Computed values

reaction RuCl(CO)(g) + e⁻ → Ru(CO)⁺(g) + Cl(g) + 2e⁻ by ωB97M-V//ωB97X-D3(BJ) (remark: not checked against measurements; a ground state's spin is unsure) -> thermochemical threshold energy at 0 K 10.97 eV
gas-phase ion-pair formation e⁻ + Hf(OMe)2 → Hf(OMe)⁺ + OCH3⁻ + e⁻ by r²SCAN-D4//ωB97X-D3(BJ) (remark: not checked against measurements) -> thermochemical threshold energy at 0 K 9.53 eV
gas-phase dissociative ionization e⁻ + Ta(SiMe3)Cl4 → Ta(SiMe3)Cl3 + Cl⁺ + 2 e⁻ by ωB97M-V//ωB97X-D3(BJ) (remark: not checked against measurements) -> thermochemical threshold energy at 0 K 16.84 eV
gas-phase dissociative electron attachment e⁻ + W(NtBu)(NMe2) → W(NtBu) + NMe2⁻ by B2GP-PLYP-D3(BJ)//ωB97X-D3(BJ) (remark: not checked against measurements; a ground state's spin is unsure; spin-contaminated) -> thermochemical threshold energy at 0 K 3.05 eV
gas-phase ion-pair formation e⁻ + Co(NMe2)2 → Co(NMe2)⁺ + NMe2⁻ + e⁻ by ωB97M-V//ωB97X-D3(BJ) (remark: not checked against measurements) -> thermochemical threshold energy at 0 K 9.13 eV
the gas-phase dissociative electron attachment e⁻ + AlH2(tBu) → AlH2 + tBu⁻ by ωB97M-V//ωB97X-D3(BJ) (remark: not checked against measurements) -> thermochemical threshold energy at 0 K 3.11 eV
loss of Br⁻ from GaBr3 on gas-phase electron attachment to leave neutral GaBr2 by ωB97M-V//ωB97X-D3(BJ) (remark: not checked against measurements) -> thermochemical threshold energy at 0 K 0.16 eV
gas-phase ion-pair formation e⁻ + TiCpF3 → TiF3⁻ + Cp⁺ + e⁻ by r²SCAN-D4//ωB97X-D3(BJ) (remark: not checked against measurements) -> thermochemical threshold energy at 0 K 10.61 eV
the gas-phase ion-pair formation e⁻ + InHMe2 → InMe2⁺ + H⁻ + e⁻ by PBE0-D3(BJ)//ωB97X-D3(BJ) (remark: not checked against measurements) -> thermochemical threshold energy at 0 K 8.11 eV
gas-phase dissociative ionization e⁻ + GaMe(NCO) → Ga(NCO) + CH3⁺ + 2 e⁻ by B2GP-PLYP-D3(BJ)//ωB97X-D3(BJ) (remark: not checked against measurements) -> thermochemical threshold energy at 0 K 10.67 eV
dissociative ionization of gaseous Rh(CO)(NO) by electron impact to give Rh(CO) + NO⁺ + 2 e⁻ by ωB97M-V//ωB97X-D3(BJ) (remark: not checked against measurements; unsure, as CCSD(T) disagrees) -> thermochemical threshold energy at 0 K 11.11 eV
the gas-phase ion-pair formation e⁻ + BBr2I → BBrI⁺ + Br⁻ + e⁻ by ωB97M-V//ωB97X-D3(BJ) (remark: not checked against measurements) -> thermochemical threshold energy at 0 K 7.84 eV
dissociative (e,2e) reaction of gas-phase RhHF2 leading to neutral RhF2 and the H⁺ ion by PBE0-D3(BJ)//ωB97X-D3(BJ) (remark: not checked against measurements) -> thermochemical threshold energy at 0 K 15.66 eV
dissociative (e,2e) reaction of gas-phase SiH2ClI leading to neutral SiH2Cl and the I⁺ ion by CCSD(T)//ωB97X-D3(BJ) (remark: not checked against measurements) -> thermochemical threshold energy at 0 K 13.37 eV
dissociative (e,2e) reaction of gas-phase MoFCl leading to neutral MoF and the Cl⁺ ion by PBE0-D3(BJ)//ωB97X-D3(BJ) (remark: not checked against measurements) -> thermochemical threshold energy at 0 K 17.01 eV
reaction CF3CHO(g) + e⁻ → CF3(g) + HCO⁻(g), parent molecule: trifluoroacetaldehyde by B2GP-PLYP-D3(BJ)//ωB97X-D3(BJ) (remark: not checked against measurements) -> thermochemical threshold energy at 0 K 3.18 eV